crystal & symmetry & case & method & remark & E$_{surf}$ [J/m2] \\
\hline
Rh$_{2}$NdB$_{2}$C & I4/mmm & (100) slab, 5.7 Å film & DFT (PBEsol) & - & 2.11 \\
chromium diarsenide & Cmc2$_{1}$ & (010) slab, 5.7 Å film & DFT (PBEsol) & doubtful & 0.90 \\
Fe$_{7}$Mn & Cmmm & (100) slab, 4.2 Å film & DFT (PBEsol) & doubtful & 2.98 \\
SrCaGa2 & Amm2 & (010) surface, 8.2 Å film & vdW-DF3-opt1 & doubtful: it includes the strain energy of another functional's geometry & 0.79 \\